InAl5N6 [P3m1], Zn substituting for Al (site 1 of 5), 1 in 20 by MACE-MPA-0 (machine-learned potential) -> energy of substitution 3.5 eV
ordered PbTe0.5S0.5 [#123] by DFT-PBE -> shear modulus (VRH average) 25.37 GPa, Young's modulus (Voigt–Reuss–Hill average) 63.81 GPa, mixing enthalpy with respect to Fm-3m PbS and Fm-3m PbTe 83.52 meV per atom, νH 0.258, speed of sound (longitudinal, polycrystalline) 3.212 km s⁻¹, transverse sound velocity vt of the polycrystalline aggregate 1.835 km s⁻¹